Simulation summary

An O atom (bonded to 4 Hf at 2.11 to 2.33 Å; 1.9 Å into the amorphous HfO2 from the SiO2/HfO2 interface nearest the channel's upper face) in a stack of HfO2/SiO2/Si0.5Ge0.5(001) (channel strained to Si) was studied in PBEsol ΔSCF on HSE06 geometries (remark: atoms' shifts narrowly missed their lab check; one small model of the interface; the alloy is an ordered stand-in; a final state kept from drawing electrons into an empty level; includes this model's interface dipole), where its core-level O 1s binding-energy shift (relative to the mean line inside the amorphous SiO2 on the channel's upper face) equals -1.20 eV, its initial-state part of the O 1s shift (relative to the mean line inside the amorphous SiO2 on the channel's upper face) equals 0.05 eV and its final-state (screening) part of the O 1s shift (relative to the mean line inside the amorphous SiO2 on the channel's upper face) equals -1.25 eV.

Within HSE06 ΔSCF on r2SCAN geometries, an O atom (of a hydroxyl; neighbours Ga at 1.98 Å (which has 5 O), Zn at 1.98 Å (4 O), Zn at 2.00 Å (4 O); H at 1.019 Å; 1.02 Å from the defect) at interstitial H (charge +1; as a hydroxyl; nearest metals Zn at 2.3 Å, Ga at 2.3 Å, Zn at 2.4 Å, Ga at 2.6 Å and Ga at 2.6 Å) in amorphous Ga-Zn oxide (Ga:Zn = 1:1) (remark: a learned potential made the glass; without the cell's charged background, about 0.2 eV higher per unit of positive charge) is found to have a core-level O 1s binding-energy shift (relative to its element's mean in the defect-free film) of 1.04 eV.

Within r2SCAN ΔSCF, an O atom (neighbours Zn at 1.99 Å (which has 4 O), In at 2.13 Å (5 O), In at 2.14 Å (5 O), In at 2.15 Å (5 O); 2.81 Å from the defect) at an O vacancy (charge +2; the missing O was bonded to 3 In and 1 Zn; nearest metals In at 2.0 Å, Zn at 2.2 Å, In at 2.4 Å, In at 2.5 Å and In at 3.5 Å) in a-In-Zn-O (cation ratio In:Zn = 1:1) (remark: not checked against measurements; a learned potential made the glass; without the cell's charged background, about 0.2 eV higher per unit of positive charge) is found to have a core-level O 1s binding-energy shift (relative to its element's mean in the defect-free film) of 0.86 eV.

An added O atom (bonded to 1 H at 0.97 Å, 1 Al at 1.83 Å and 1 As at 2.00 Å; 0.2 Å into the In0.5Ga0.5As from the interface) at an As dangling bond (backed by one Al, one Ga and one In) with added OH (charge 0; 0.6 Å into the In0.5Ga0.5As from the interface) in a stack of Al2O3-covered, arsenic-terminated In0.5Ga0.5As(001) was studied in r2SCAN ΔSCF on HSE06 geometries (remark: atoms' shifts narrowly missed their lab check; one small model of the interface; the alloy is an ordered stand-in; includes this model's interface dipole), where its core-level O 1s binding-energy shift (relative to the mean line inside the amorphous Al2O3 without the defect) equals 0.15 eV.

Within HSE06 ΔSCF, an O atom (bonded to 2 Si at 1.67 to 1.71 Å and 1 Hf at 2.79 Å; 5.0 Å from the defect's centre; 1.1 Å into the amorphous SiO2 from the interface) at an O vacancy (charge +2; 2.5 Å into the monoclinic HfO2 from the interface) in a stack of (001)-oriented monoclinic HfO2 on amorphous SiO2 (remark: atoms' shifts narrowly missed their lab check; one small model of the interface; includes this model's interface dipole) is found to have a core-level O 1s binding-energy shift (relative to the mean line inside the monoclinic HfO2 without the defect) of 2.21 eV.

Within PBEsol ΔSCF on r2SCAN geometries, Ca on Ga's site next to Si on Ga's site in beta-Ga2O3 in C2/m (charge 0, on the Ga site with 6 O at 1.94 to 2.07 Å and the Ga site with 4 O at 1.84 to 1.87 Å, atom: O with 1 Si at 1.61 Å, 1 Ga at 1.85 Å and 1 Ca at 2.23 Å, 1.6 Å from the defect) (remark: such values missed their lab check) is found to have a core-level O 1s binding-energy shift (relative to the same site in the perfect crystal) of 0.40 eV and a core-level O 1s binding-energy shift (relative to the mean over O's sites in the perfect crystal) of 0.51 eV.

Within LAK ΔSCF on r2SCAN geometries, an O atom (neighbours Zn at 1.94 Å (which has 4 O), Zn at 2.04 Å (4 O), Zn at 2.05 Å (5 O), In at 2.06 Å (5 O)) in a-In-Zn-O (cation ratio In:Zn = 1:5) (pristine, quenched model 4) (remark: not checked against measurements; a learned potential made the glass) is found to have a core-level O 1s binding-energy shift (relative to its element's mean in the defect-free film) of 0.05 eV.

Within RPBE ΔSCF on r2SCAN+rVV10 geometries, an O atom (bonded to C, and to Ru of the surface; one of 3 alike) of intact adsorbed Cr(CO)6 on Ru(0001), with a quarter layer of O in hcp hollows (2×2) (coverage 0.99 per nm²) (remark: not checked against measurements; at best metastable, as a reacted form is lower) is found to have a core-level O 1s binding-energy shift (relative to O bonded to C in gaseous Cr(CO)6, after adding the adsorbate-free surface's work function) of -3.55 eV.

An O atom (bonded to 1 Si at 1.67 Å and 2 Al at 1.76 to 1.79 Å; 3.1 Å from the defect's centre; 2.3 Å into the amorphous Al2SiO5 from the interface at the Ga face (0001) of GaN) at a Ga dangling bond (backed by three N) with added Cl (charge 0; 0.1 Å into the GaN from the interface at the Ga face (0001) of GaN) in a stack of Al2SiO5 on GaN(0001) was studied in PBEsol ΔSCF on HSE06 geometries (remark: atoms' shifts narrowly missed their lab check; one small model of the interface; includes a wider rearrangement of the stack), where its core-level O 1s binding-energy shift (relative to the mean line inside the amorphous Al2SiO5 without the defect) equals 0.53 eV, its initial-state part of the O 1s shift (relative to the mean line inside the amorphous Al2SiO5 without the defect) equals 0.46 eV and its final-state (screening) part of the O 1s shift (relative to the mean line inside the amorphous Al2SiO5 without the defect) equals 0.07 eV.

Within r2SCAN ΔSCF on HSE06 geometries, an O atom (bonded to 2 Si at 1.61 to 1.62 Å with an angle of 156°; 4.1 Å from the defect's centre; 0.3 Å into the amorphous SiO2 from the interface) at a Si vacancy with added 3 H (charge +1; 3.3 Å into the Si from the interface) in a stack of model structure 3 for the SiO2-on-Si(001) system (remark: atoms' shifts narrowly missed their lab check; one small model of the interface; a final state kept from drawing electrons into an empty level) is found to have a core-level O 1s binding-energy shift (relative to the mean line inside the amorphous SiO2 without the defect) of -0.76 eV.

Within HSE06 ΔSCF on r2SCAN geometries, a complex of Li on the Ga site and O on the N site in wurtzite GaN in P6_3mc, no. 186 (charge -1, atom: O with 3 Ga at 1.94 to 1.95 Å and 1 Li at 2.12 Å, part of the defect) (remark: such values missed their lab check) is found to have a core-level O 1s binding-energy shift (relative to O on N's site at charge +1) of -1.30 eV.

A complex of Sr on the Hf site and H in an interstitial position in ZrHfO4 in Pc, no. 7 (polar orthorhombic phase, Hf and Zr in alternate (001) planes, charge -3, atom: O with 2 Zr at 2.04 to 2.23 Å, 1 Hf at 2.12 Å, 1 Sr at 2.36 Å and 2 O at 2.38 to 2.39 Å, 2.3 Å from the defect) was studied in PBEsol ΔSCF on r2SCAN geometries (remark: such values missed their lab check), where its core-level O 1s binding-energy shift (relative to the same site in the perfect crystal) equals -0.57 eV and its core-level O 1s binding-energy shift (relative to the mean over O's sites in the perfect crystal) equals -0.80 eV.

An O atom (bonded to 2 Si at 1.61 to 1.68 Å with an angle of 135°; 1.6 Å from the defect's centre; 0.1 Å into the Si from the interface) at a Si dangling bond (backed by two Si and one O) (charge +1; 1.0 Å into the Si from the interface) in a stack of HfSiO4-on-silicon system with (001) substrate orientation was studied in r2SCAN ΔSCF on HSE06 geometries (remark: atoms' shifts narrowly missed their lab check; one small model of the interface), where its core-level O 1s binding-energy shift (relative to the same atom without the defect) equals 0.60 eV.

An O atom (bonded to 2 Hf at 2.08 to 2.17 Å and 1 Zr at 2.12 Å; 2.7 Å from the defect's centre; 1.9 Å into the orthorhombic Hf0.5Zr0.5O2 from the interface) at an O vacancy with added 2 F (charge 0; at the interface) in a stack of orthorhombic Hf0.5Zr0.5O2(100) on amorphous SiO2 was studied in HSE06 ΔSCF (remark: atoms' shifts narrowly missed their lab check; one small model of the interface; the alloy is an ordered stand-in), where its core-level O 1s binding-energy shift (relative to the same atom without the defect) equals 0.02 eV.

An O atom (bonded to 3 Al at 1.73 to 1.88 Å; 1.8 Å from the defect's centre; 4.8 Å into the amorphous Al2O3 from the interface) at an O vacancy (charge +2; 4.2 Å into the amorphous Al2O3 from the interface) in a stack of amorphous ZrO2/amorphous Al2O3 heterostructure was studied in PBEsol ΔSCF on HSE06 geometries (remark: atoms' shifts narrowly missed their lab check; one small model of the interface; includes a wider rearrangement of the stack), where its core-level O 1s binding-energy shift (relative to the same atom without the defect) equals 0.38 eV, its initial-state part of the O 1s shift (relative to the same atom without the defect) equals 0.45 eV and its final-state (screening) part of the O 1s shift (relative to the same atom without the defect) equals -0.07 eV.

An O atom (bonded to 1 Ti at 1.99 Å and 2 Hf at 2.00 to 2.21 Å; 3.2 Å from the defect's centre; 1.9 Å into the monoclinic HfO2(001) from the electrode's outer plane) at C on O's site (1.5 Å outside the electrode's outer plane) in a stack of Ti3AlC–monoclinic HfO2–Ti3AlC junction with all three layers (001)-oriented was studied in PBEsol ΔSCF on r2SCAN geometries (remark: atoms' shifts narrowly missed their lab check; one small model of the interface; atoms move off their sites; the stack's own moments are left out; the shift's zero is unsure by a few tenths of an eV), where its core-level O 1s binding-energy shift (relative to the mean line 3 to 5.5 Å from the metal in the monoclinic HfO2(001) without the defect) equals -1.00 eV, its initial-state part of the O 1s shift (relative to the mean line 3 to 5.5 Å from the metal in the monoclinic HfO2(001) without the defect) equals -0.45 eV and its final-state (screening) part of the O 1s shift (relative to the mean line 3 to 5.5 Å from the metal in the monoclinic HfO2(001) without the defect) equals -0.55 eV.

Within PBEsol ΔSCF on r2SCAN+rVV10 geometries, an O atom (in O3Ru; bonded to Ru, and to Si of the surface) of reacted RuO4 (split into O2Ru (on Ge and Si), O (on Si) and O (on Ge and Si)) on Si0.5Ge0.5(100) with Si–OH and Ge–H on every dimer, alternating sides along the dimer row (adsorbed at a surface density of 0.82 × 10¹⁴ per cm²) (remark: not checked against measurements; one random arrangement of the alloy; other products may be lower; less sure, as electrons probably drifted into a level that the hole pulls down) is found to have a core-level O 1s binding-energy shift (relative to O bonded to Ru in gaseous RuO4) of -4.40 eV.

An O atom (in C9H17N2O3Zr; bonded to 2 O) of the adsorbed product of the step O-Zr(C5H5)(NMe2)2* + O3 → O-Zr(C5H5)(NMe2)(NMeCH2-OOOH)* (earlier: ZrCp(NMe2)3 binds at O-H and loses NMe2 as HNMe2) on α-cristobalite SiO2(101) with 4.9 single silanols per nm² (coverage 0.61 per nm²) was studied in PBEsol ΔSCF on r2SCAN+rVV10 geometries (remark: its lab check passed, but had no case like this; the product may have lower forms; less sure, as electrons probably drifted into a level that the hole pulls down), where its core-level O 1s binding-energy shift (relative to the substrate's own line) equals 2.78 eV.

An added O atom (bonded to 1 O at 1.46 Å and 3 Al at 2.05 to 2.12 Å; 2.9 Å into the amorphous Al2O3 from the interface) at interstitial O (charge 0; 2.9 Å into the amorphous Al2O3 from the interface) in a stack of amorphous Al2O3/amorphous InGa3Zn2O8 heterostructure was studied in PBEsol ΔSCF on HSE06 geometries (remark: atoms' shifts narrowly missed their lab check; one small model of the interface; includes a wider rearrangement of the stack; a final state kept from drawing electrons into an empty level), where its core-level O 1s binding-energy shift (relative to the mean line inside the amorphous Al2O3 without the defect) equals 1.41 eV, its initial-state part of the O 1s shift (relative to the mean line inside the amorphous Al2O3 without the defect) equals 1.88 eV and its final-state (screening) part of the O 1s shift (relative to the mean line inside the amorphous Al2O3 without the defect) equals -0.47 eV.

Within r2SCAN ΔSCF, an O atom (neighbours Ga at 1.87 Å (which has 5 O), Ga at 2.10 Å (5 O), In at 2.14 Å (6 O), In at 2.26 Å (5 O); 2.49 Å from the defect) at an O vacancy with one H 2.3 Å away (charge -1; as H on metal; the missing O was bonded to 1 In and 3 Ga; the metals nearest to the vacant site are Ga at 1.6 Å, Ga at 1.7 Å, Ga at 2.3 Å, In at 2.7 Å and Ga at 3.3 Å) in a-In-Ga-O (cation ratio In:Ga = 1:2) (remark: not checked against measurements; a learned potential made the glass; metals trap two of the electrons, and in HSE06 such forms are almost never as stable as charge +1; without the cell's charged background, about 0.2 eV higher per unit of positive charge) is found to have a core-level O 1s binding-energy shift (relative to its element's mean in the defect-free film) of -0.95 eV.

Within PBEsol ΔSCF on HSE06 geometries, an O atom (bonded to 1 Zn at 2.08 Å, 1 Hf at 2.15 Å and 1 In at 2.20 Å; 4.5 Å from the defect's centre; 1.9 Å into the amorphous InGa3Zn2O8 from the interface) at an O vacancy (charge +2; 2.0 Å into the amorphous HfO2 from the interface) in a stack of amorphous HfO2 on amorphous InGa3Zn2O8 (remark: atoms' shifts narrowly missed their lab check; one small model of the interface) is found to have a core-level O 1s binding-energy shift (relative to the mean line inside the amorphous InGa3Zn2O8 without the defect) of -0.16 eV, an initial-state part of the O 1s shift (relative to the mean line inside the amorphous InGa3Zn2O8 without the defect) of 0.23 eV and a final-state (screening) part of the O 1s shift (relative to the mean line inside the amorphous InGa3Zn2O8 without the defect) of -0.39 eV.

Within r2SCAN ΔSCF on HSE06 geometries, an O atom (bonded to 1 Si at 1.62 Å and 2 In at 2.04 to 2.36 Å; 3.1 Å from the defect's centre; 0.5 Å into the amorphous InGaZnO4 from the interface) at an O vacancy with added 2 H (charge +2; 1.1 Å into the amorphous SiO2 from the interface) in a stack of amorphous SiO2 on amorphous InGaZnO4 (model 2) (remark: atoms' shifts narrowly missed their lab check; one small model of the interface) is found to have a core-level O 1s binding-energy shift (relative to the mean line inside the amorphous InGaZnO4 without the defect) of 1.84 eV.

Within PBEsol ΔSCF on HSE06 geometries, an O atom (bonded to 3 Ga at 1.84 to 1.92 Å; 1.3 Å into the β-Ga2O3 from the interface) in a stack of a-SiO2/β-Ga2O3(001) (remark: atoms' shifts narrowly missed their lab check; one small model of the interface) is found to have a core-level O 1s binding-energy shift (relative to the mean line inside the β-Ga2O3) of 0.22 eV, an initial-state part of the O 1s shift (relative to the mean line inside the β-Ga2O3) of 0.04 eV and a final-state (screening) part of the O 1s shift (relative to the mean line inside the β-Ga2O3) of 0.18 eV.

Within PBEsol ΔSCF on HSE06 geometries, an O atom (bonded to 1 C at 1.44 Å and 1 Si at 1.62 Å with an angle of 122°; 2.6 Å from the defect's centre; 1.0 Å into the amorphous SiO2 from the interface) at a Si dangling bond (backed by three C) (charge 0; spin moment 1 μB; 0.4 Å into the 4H-SiC from the interface) in a stack of SiO2/4H-SiC(1-100) stack (remark: atoms' shifts narrowly missed their lab check; one small model of the interface; the mean of any spin-split line) is found to have a core-level O 1s binding-energy shift (relative to the same atom without the defect) of -0.14 eV.

Within r2SCAN ΔSCF on r2SCAN+rVV10 geometries, an O atom (in C3CoNO4; bonded to C; O-C 1.17 Å) of reacted Co(CO)3(NO) (split into C2CoNO3 (on Ir) and CO (on Ir and O)) on Ir(111)-(2×2)-O (θ = 1/4, fcc sites) (adsorbed at a surface density of 0.98 × 10¹⁴ per cm²) (remark: not checked against measurements; other products may be lower) is found to have a core-level O 1s binding-energy shift (relative to O bonded to C in gaseous Co(CO)3(NO), after adding the adsorbate-free surface's work function) of -3.37 eV, an initial-state part of the O 1s shift (relative to O bonded to C in gaseous Co(CO)3(NO), after adding the adsorbate-free surface's work function) of -0.48 eV and a final-state (screening) part of the O 1s shift (relative to O bonded to C in gaseous Co(CO)3(NO), after adding the adsorbate-free surface's work function) of -2.89 eV.

An O atom (of a hydroxyl; neighbours Ga at 1.87 Å (which has 4 O), Ga at 1.89 Å (5 O); H at 1.016 Å; 1.02 Å from the defect) at interstitial H (charge +1; as a hydroxyl; nearest metals Ga at 2.3 Å, Ga at 2.6 Å, In at 2.7 Å, Ga at 2.8 Å and In at 3.0 Å) in amorphous phase of In-Ga-Zn-O with 1:2:1 cation stoichiometry was studied in HSE06 ΔSCF on r2SCAN geometries (remark: a learned potential made the glass; without the cell's charged background, about 0.2 eV higher per unit of positive charge), where its core-level O 1s binding-energy shift (relative to its element's mean in the defect-free film) equals 1.30 eV.

An O atom (of a hydroxyl; neighbours Ga at 1.97 Å (which has 5 O), Ga at 2.10 Å (5 O), Ga at 2.23 Å (5 O); H at 0.964 Å; 0.96 Å from the defect) at interstitial H (charge -1; as a hydroxyl; nearest metals Ga at 2.6 Å, Ga at 2.6 Å, Ga at 2.7 Å, Ga at 2.8 Å and Ga at 3.0 Å) in a-In-Ga-O (cation ratio In:Ga = 1:5) was studied in LAK ΔSCF on r2SCAN geometries (remark: a learned potential made the glass; metals trap two of the electrons, and in HSE06 such forms are almost never as stable as charge +1; includes a lasting rearrangement of the glass; without the cell's charged background, about 0.2 eV higher per unit of positive charge), where its core-level O 1s binding-energy shift (relative to its element's mean in the defect-free film) equals 1.61 eV.

An O atom (bonded to Ti of the surface; accepting an H bond from O) of reacted H2O2 (split into O (on Ti) and H2O (with no bond to the surface)) on TiN(111), with a full layer of NH in the places of the next N (coverage 1.08 per nm²) was studied in r2SCAN ΔSCF on r2SCAN+rVV10 geometries (remark: not checked against measurements; an idealized termination; other products may be lower), where its core-level O 1s binding-energy shift (relative to O bonded to H and O in gaseous H2O2, after adding the adsorbate-free surface's work function) equals -9.07 eV, its initial-state part of the O 1s shift (relative to O bonded to H and O in gaseous H2O2, after adding the adsorbate-free surface's work function) equals -4.67 eV and its final-state (screening) part of the O 1s shift (relative to O bonded to H and O in gaseous H2O2, after adding the adsorbate-free surface's work function) equals -4.40 eV.

An O atom (bonded to 1 Ga at 1.83 Å and 2 Zn at 1.91 to 1.97 Å; 4.8 Å from the defect's centre; 1.4 Å into the amorphous InGaZnO4 from the interface) at an O vacancy (charge 0; 2.4 Å into the amorphous InGaZnO4 from the interface) in a stack of amorphous HfO2/amorphous InGaZnO4 heterostructure was studied in PBEsol ΔSCF on HSE06 geometries (remark: atoms' shifts narrowly missed their lab check; one small model of the interface; includes a wider rearrangement of the stack; atoms move off their sites; not converged with the cell's size), where its core-level O 1s binding-energy shift (relative to the mean line inside the amorphous InGaZnO4 without the defect) equals -0.67 eV and its initial-state part of the O 1s shift (relative to the mean line inside the amorphous InGaZnO4 without the defect) equals -0.70 eV.

An O atom (bonded to O, and to As of the surface) of intact adsorbed O2 on clean In0.5Ga0.5As(110) (adsorbed at a surface density of 0.69 × 10¹⁴ per cm²) was studied in PBEsol ΔSCF on r2SCAN+rVV10 geometries (remark: not checked against measurements; the alloy is an ordered stand-in; a bond of the surface opens; less sure, as electrons probably drifted into a level that the hole pulls down), where its core-level O 1s binding-energy shift (relative to O bonded to 2 H in gaseous H2O) equals -3.36 eV.

Within HSE06 ΔSCF on r2SCAN geometries, an O atom (neighbours Zn at 1.94 Å (which has 4 O), Zn at 2.06 Å (4 O), Zn at 2.07 Å (4 O), In at 2.19 Å (5 O); 1.76 Å from the defect) at an O vacancy holding one H (charge +1; as H on metal; the missing O was bonded to 2 In and 2 Zn; nearest metals Zn at 1.9 Å, In at 2.0 Å, Zn at 2.3 Å, In at 2.4 Å and Zn at 3.3 Å) in amorphous In-Zn oxide (In:Zn = 1:2) (remark: not checked against measurements; a learned potential made the glass; without the cell's charged background, about 0.2 eV higher per unit of positive charge) is found to have a core-level O 1s binding-energy shift (relative to its element's mean in the defect-free film) of 0.08 eV.

Within HSE06 ΔSCF on r2SCAN geometries, an O atom (neighbours Zn at 1.93 Å (which has 4 O), Zn at 2.01 Å (5 O), In at 2.11 Å (6 O), Zn at 2.23 Å (4 O); 3.99 Å from the defect) at interstitial H (charge -1; as H on metal; nearest metals Zn at 1.5 Å, Zn at 1.8 Å, Zn at 2.1 Å, Zn at 2.7 Å and Zn at 3.1 Å) in a-In-Zn-O (cation ratio In:Zn = 1:3) (remark: not checked against measurements; a learned potential made the glass; usually not the lowest form at this charge; without the cell's charged background, about 0.2 eV higher per unit of positive charge) is found to have a core-level O 1s binding-energy shift (relative to its element's mean in the defect-free film) of -0.28 eV.